Computed values

The (100) facet of Rh2O3(II) (10.8 Å thin film) was studied in PBEsol, where its surface energy σ equals 1.53 J m⁻².
The (100) facet of Rb5H3Cl2 in C2/m, No. 12 (6.2 Å thin film) was studied in optB88-vdW (remark: doubtful: it includes the strain energy of another functional's geometry), where its surface energy σ equals 0.42 J m⁻².
Within MACE-MPA-0 (machine-learned potential), the (11-20) facet of MoCoNi intermetallic in P3m1, No. 156 (5.2 Å thin film) is found to have a surface energy σ of 2.29 J m⁻².
Within HISS, the (110) facet of Ir3Ni intermetallic in P4/mmm, No. 123 (5.7 Å thin film) (remark: doubtful: it includes the strain energy of another functional's geometry) is found to have a surface energy σ of 3.47 J m⁻².
Within PBEsol, the (110) facet of Mg2Y6C (magnesium yttrium carbide) in C2/m, No. 12 (11.4 Å thin film) is found to have a surface energy σ of 1.01 J m⁻².
Within LDA, the (11-20) facet of Au3Ag intermetallic in P-6m2, No. 187 (5.7 Å thin film) (remark: doubtful: it includes the strain energy of another functional's geometry) is found to have a surface energy σ of 1.63 J m⁻².
Within PBEsol, the (11-20) facet of MgCd3Se3Te in P3m1, No. 156 (4.4 Å thin film) is found to have a surface energy σ of 0.28 J m⁻².
The (100) facet of ZrTa2WC4 (zirconium tantalum tungsten carbide) in I-4m2, No. 119 (6.7 Å thin film) was studied in r2SCAN+SOC (remark: doubtful: it includes the strain energy of another functional's geometry), where its surface energy σ equals 1.48 J m⁻².